Calculated properties

1. ScAlCO (R-3m): r²SCAN+rVV10 net magnetic moment μ 0.00 μB/atom
2. PbHfSiO<sub>5</sub> (P-1): DFT (r2SCAN) net magnetic moment μ 0.00 μB/atom
3. PtAuGa4 (P4/mmm): DFT (r2SCAN) net magnetic moment μ 0.00 μB/atom
4. Cd<sub>4</sub>SiAs<sub>4</sub> (P-42<sub>1</sub>c): r²SCAN+rVV10 net magnetic moment μ 0.00 μB/atom